First-principles data

Ba3Ti2O6 (I4/mmm) by PBEsol → elastic tensor component C33 144.4 GPa, elastic tensor component C44 44.47 GPa, polycrystalline Poisson's ratio ν (Hill average) 0.285, polycrystalline longitudinal sound velocity 5.526 km s⁻¹, polycrystalline shear wave velocity 3.029 km s⁻¹, θD from elastic constants 405.1 K
Al3Zn4CuLa2 (P-4m2) by HISS → elastic tensor component C33 113.2 GPa, elastic tensor component C44 54.13 GPa, polycrystalline Poisson's ratio ν (Hill average) 0.248
Bi2ZnK2Cs2 (R-3m) by PBEsol → elastic tensor component C33 27.57 GPa, elastic tensor component C44 3.42 GPa, maximum zone-centre phonon frequency ω_max of the modelled cell 245.3 1/cm, polycrystalline Poisson's ratio ν (Hill average) 0.282, polycrystalline longitudinal sound velocity 2.083 km s⁻¹, polycrystalline shear wave velocity 1.149 km s⁻¹
ordered Hf0.5Zr2.5Ru2 (P4/mmm) by PBEsol → elastic tensor component C33 251.6 GPa, elastic tensor component C44 67.37 GPa, polycrystalline Poisson's ratio ν (Hill average) 0.305
Ti4CoSn (P4/mcc) by PBEsol → elastic tensor component C33 252.1 GPa, elastic tensor component C44 57.69 GPa, polycrystalline Poisson's ratio ν (Hill average) 0.344, polycrystalline longitudinal sound velocity 5.475 km s⁻¹, polycrystalline shear wave velocity 2.667 km s⁻¹, θD from elastic constants 349.4 K
SnRu2Mg2 (P4/mbm) by PBEsol → elastic tensor component C33 97.63 GPa, elastic tensor component C44 45.27 GPa, polycrystalline Poisson's ratio ν (Hill average) 0.326, polycrystalline longitudinal sound velocity 4.861 km s⁻¹, polycrystalline shear wave velocity 2.469 km s⁻¹, θD from elastic constants 314.5 K
Sr2Zn2GeSn (P-6m2) by PBEsol → elastic tensor component C33 51.22 GPa, elastic tensor component C44 31.79 GPa, polycrystalline Poisson's ratio ν (Hill average) 0.213, polycrystalline longitudinal sound velocity 4.075 km s⁻¹, polycrystalline shear wave velocity 2.461 km s⁻¹, θD from elastic constants 275.0 K
Nb3C2 (P4/mbm) by r²SCAN → elastic tensor component C33 445.8 GPa, elastic tensor component C44 129.8 GPa, polycrystalline Poisson's ratio ν (Hill average) 0.273, polycrystalline longitudinal sound velocity 7.434 km s⁻¹, polycrystalline shear wave velocity 4.156 km s⁻¹, θD from elastic constants 599.5 K
Li2MgSiS4 (I-42m) by optB88-vdW → elastic tensor component C33 51.52 GPa, elastic tensor component C44 23.31 GPa, polycrystalline Poisson's ratio ν (Hill average) 0.309, polycrystalline longitudinal sound velocity 5.926 km s⁻¹, polycrystalline shear wave velocity 3.117 km s⁻¹, θD from elastic constants 380.0 K
Al5Cu4Rh (P4/m) by PBEsol → elastic tensor component C33 171.2 GPa, elastic tensor component C44 106.1 GPa, polycrystalline Poisson's ratio ν (Hill average) 0.332, polycrystalline longitudinal sound velocity 5.933 km s⁻¹, polycrystalline shear wave velocity 2.978 km s⁻¹, θD from elastic constants 423.8 K
Nb2V2CN3 (P3m1) by PBEsol → elastic tensor component C33 677.9 GPa, elastic tensor component C44 154.0 GPa, polycrystalline Poisson's ratio ν (Hill average) 0.264, polycrystalline longitudinal sound velocity 8.799 km s⁻¹, polycrystalline shear wave velocity 4.984 km s⁻¹, θD from elastic constants 778.1 K
Bi2GaZr3Hf3 (P-62m) by PBEsol → elastic tensor component C33 152.8 GPa, elastic tensor component C44 67.94 GPa, maximum zone-centre phonon frequency ω_max of the modelled cell 269.4 1/cm, enthalpy of mixing ΔH_mix from the P-62m end members Hf6GaBi2 and Zr6GaBi2 -41.83 meV/atom, polycrystalline Poisson's ratio ν (Hill average) 0.287, polycrystalline longitudinal sound velocity 4.184 km s⁻¹
LuCuCoP2 (I-4m2) by PBEsol → elastic tensor component C33 262.2 GPa, elastic tensor component C44 95.69 GPa, polycrystalline Poisson's ratio ν (Hill average) 0.286, polycrystalline longitudinal sound velocity 5.508 km s⁻¹, polycrystalline shear wave velocity 3.017 km s⁻¹, θD from elastic constants 420.6 K
Nb4Sn3 (I4/mmm) by PBEsol → elastic tensor component C33 230.6 GPa, elastic tensor component C44 79.95 GPa, polycrystalline Poisson's ratio ν (Hill average) 0.282, polycrystalline longitudinal sound velocity 5.262 km s⁻¹, polycrystalline shear wave velocity 2.898 km s⁻¹, θD from elastic constants 359.3 K
Rh3Ru11 (P3m1) by PBEsol → elastic tensor component C33 651.9 GPa, elastic tensor component C44 153.4 GPa, polycrystalline Poisson's ratio ν (Hill average) 0.272
La3CoGa3Sn2 (P-62m) by PBEsol → elastic tensor component C33 126.7 GPa, elastic tensor component C44 60.36 GPa, polycrystalline Poisson's ratio ν (Hill average) 0.273, polycrystalline longitudinal sound velocity 4.009 km s⁻¹, polycrystalline shear wave velocity 2.241 km s⁻¹, θD from elastic constants 259.8 K